Computed values

We ran r2SCAN+rVV10//rev-vdW-DF2 on the reaction Ir(cod)(Cp)* → Ir(cyclo[CCHCHCHCH])(cod)* + H* on Ir(211) (cod: 1,5-cyclooctadiene) (remark: this method puts whole depositions too far uphill) and found that its reaction energy E_rxn, non-interacting separate adsorbates is -3.64 eV.
When the reaction Mo(CH2CHCH2)Cp(CO)* → Mo(CH2CHCH2)(Cp)* + CO* on Mo(110) is calculated with r2SCAN+rVV10//rev-vdW-DF2 (remark: this method puts whole depositions too far uphill), the reaction energy E_rxn, non-interacting separate adsorbates is 0.22 eV.
We ran optB88-vdW//r2SCAN+rVV10 on the reaction pyrrole → NC4H4* + H* (by N-H scission) on clean copper (111) surface (supercell area of 0.88 nm²) (remark: not checked against measurements) and found that its reaction energy to the adsorbed products relative to the separated reactants (annealed surface) is -0.29 eV.
We ran rev-vdW-DF2 on the decomposition of adsorbed CH3NCH2 to adsorbed CH3NCH and adsorbed H on the silicon-terminated (10-11) face of hexagonal MoSi2 (remark: not checked against measurements) and found that its reaction energy E_rxn, non-interacting separate adsorbates is -0.16 eV.
We ran HSE06-D3(BJ)//r2SCAN+rVV10 on the reaction Ge2H6(g) → GeH3* + GeH3* (dissociative adsorption; GeH3 goes to the Si atom and GeH3 to the Ge atom) at the two atoms of one dimer (bare Si and bare Ge) on otherwise H-covered Si(001)-2×1 (2.36 nm² cell) (remark: not checked against measurements; other bonds change too; the product isn't quite the equation's) and found that its reaction energy ΔE, separated reactants → product is -1.28 eV.
When the dissociation of adsorbed CH2CH into adsorbed CH2C and H on the Co/Si-terminated CoSi2(110) surface is calculated with rev-vdW-DF2 (remark: not checked against measurements), the reaction energy E_rxn, non-interacting separate adsorbates is 0.72 eV.
We ran r2SCAN+rVV10 on the ligand transfer O* + SOCl2 → O-SOCl* + Cl*, which hands Cl to a top Ni atom (originally bonded to 5 O) on clean NiO(100) surface (cell area 1.38 nm²) (remark: not checked against measurements) and found that its ΔE_rxn (separated reactants → product) is -1.43 eV.
When the reaction Mo(C6H6)2 → C12H11Mo* + H* (by C-H scission) on clean platinum (111) surface (supercell area of 1.07 nm²) is calculated with optB88-vdW//r2SCAN+rVV10 (remark: not checked against measurements; its electronic state is in doubt), the reaction energy to the adsorbed products relative to the separated reactants (annealed surface) is -2.47 eV.
When the reaction C2H5* → C2H4* + H* on Co/Si-terminated CoSi(100) is calculated with rev-vdW-DF2 (remark: not checked against measurements), the reaction energy E_rxn, non-interacting separate adsorbates is 0.06 eV.
When RuI3* → RuI2* + I* on Ru(0001) is calculated with RPBE//rev-vdW-DF2 (remark: this method puts whole depositions too far uphill), the reaction energy E_rxn, non-interacting separate adsorbates is -0.33 eV.
We ran rev-vdW-DF2 on the dissociation of adsorbed C2H2 into adsorbed CHC and H on the Hf/N-terminated HfN(100) surface (remark: not checked against measurements; the program warned about an electronic state) and found that its reaction energy E_rxn, non-interacting separate adsorbates is 0.04 eV.
We ran r2SCAN+rVV10//rev-vdW-DF2 on cleavage of iodine from surface-bound SiFI, with SiF and I both staying adsorbed, on C54-TiSi2(111) terminated by silicon (remark: not checked against measurements) and found that its reaction energy E_rxn, non-interacting separate adsorbates is 0.00 eV.
When the reaction [C4H9S]* + MoCl5 → Cl* + [C4H9S]MoCl4 at a full inhibitor layer of butanethiol (bound by BuSH + OH* → C4H9S* + H2O; 3.0 per nm²) on hydroxylated m-ZrO2(-111) with 4.5 bridging OH/nm² (supercell area of 1.33 nm²) is calculated with rev-vdW-DF2//r2SCAN+rVV10 (remark: not checked against measurements), the ΔE, separated reactants → separated products is -0.33 eV.
We ran optB88-vdW//rev-vdW-DF2 on dissociation of adsorbed SiH3F into SiH2F* and H* on Si-terminated Mo5Si3(110) (remark: not checked against measurements) and found that its reaction energy E_rxn, non-interacting separate adsorbates is -0.74 eV.
When the reaction O-H* + Sn(NMe2)4 → O-Sn(NMe2)3* + HNMe2 (first ligand exchange) on hydroxylated rutile-SnO2(110) carrying 4.7 terminal OH nm⁻² and 4.7 bridging OH nm⁻² (surface supercell of 1.29 nm²) is calculated with HSE06-D3(BJ)//r2SCAN+rVV10 (remark: not checked against measurements; charge probably enters the slab's conduction band, so it's sensitive to the k-mesh and method; sensitive to the slab's thickness), the reaction energy from separated reactants to separated products, best site found is -1.26 eV.
We ran RPBE//rev-vdW-DF2 on C2H6* dissociation to 2 CH3* on the Al termination of Al3Ti(110) (remark: not checked against measurements) and found that its reaction energy E_rxn, non-interacting separate adsorbates is 0.62 eV.
We ran RPBE//rev-vdW-DF2 on the dissociation of adsorbed Al(CH3)ClF into adsorbed Al(CH3)Cl and F on the Al/Ir-terminated IrAl(110) surface (remark: this method puts whole depositions too far uphill) and found that its reaction energy E_rxn, non-interacting separate adsorbates is 0.64 eV.
We ran optB88-vdW//r2SCAN+rVV10 on the reaction O-H* + GeCl4 → O-GeCl3* + HCl on amorphous SiO2 surface with an OH density of 4.1 nm⁻² (supercell area of 1.45 nm²) (remark: not checked against measurements; one patch of a glass that a learned potential made; the slab has a lower form) and found that its reaction energy to the adsorbed products, relative to the separated reactants is -0.28 eV, its ΔE, separated reactants → separated products is 0.10 eV and its desorption energy of the gaseous by-product is 0.38 eV.
When SiH3Cl* → SiH3* + Cl* on W(110) is calculated with rev-vdW-DF2 (remark: not checked against measurements), the reaction energy E_rxn, non-interacting separate adsorbates is -0.81 eV.
We ran RPBE//r2SCAN+rVV10 on the etch step (*Si)2(*SiH)SiH + H2O2(g) → (*Si)2(*SiH)Si(OH) + H2O(g) (H2O2 replacing H) on Si(100)-(2×1), with one H on each dimer atom (1.18 nm² cell) (remark: not checked against measurements) and found that its E_rxn, isolated reactants to isolated products is -3.88 eV.
We ran r2SCAN+rVV10//rev-vdW-DF2 on the dissociation of adsorbed Ti(NH)Cl into adsorbed TiNCl and H on the N/Ti-terminated TiN(100) surface (remark: this method puts whole depositions too far uphill) and found that its reaction energy E_rxn, non-interacting separate adsorbates is 0.77 eV.
When the NH3(a) + O(a) → NH2(a) + OH(a) step at the silicon-terminated (011) plane of IrSi (indexed with b < a < c) is calculated with r2SCAN+rVV10//rev-vdW-DF2 (remark: not checked against measurements), the reaction energy E_rxn, non-interacting separate adsorbates is -1.16 eV.
We ran r2SCAN+rVV10//rev-vdW-DF2 on the reaction CH2* → CH* + H* on Co(0001) (remark: not checked against measurements) and found that its reaction energy E_rxn, non-interacting separate adsorbates is -0.24 eV.
We ran PBE0-D3(BJ) on r2SCAN+rVV10 geometries on the reaction Si-H + HF → Si-F + H2 of one molecule with one Si-H bond in amorphous Si46N32C26H28 (SiCN:H, [H] = 21 at.%) (at one 1.49 Å bond picked as typical, with the attacked Si bonded to H at 1.49, N at 1.81, C at 1.94 and C at 2.13 Å, and the leaving H to 1 Si) (remark: the same calculation in r2SCAN+rVV10 missed its lab check on reaction energies; the glass is a bond-switching model; this glass's gap and easiest reactions may be those of defects) and found that its ΔE_r (free gas + empty glass → reacted glass + free gaseous byproduct, < 0 if favorable) is -1.28 eV.